Within PBEsol, Fe6Cu3PdNi2 (space group P4/mmm) is found to have a polycrystalline transverse sound velocity of 3.116 km/s and an elastic Debye temperature θ$_D$ of 459.6 K.